Simulation summary

compound, space group, functional, crystallographic density Dx [g/cm^3], mean nearest-neighbour (NN) spacing [angstrom], lattice constant a [angstrom], c-axis length [angstrom], average nearest-neighbor distance at the 3-coordinate Mn site [angstrom]
MnMoCS, P-6m2, GGA-PBE, 6.792, 2.190, 3.143, 11.14, 2.054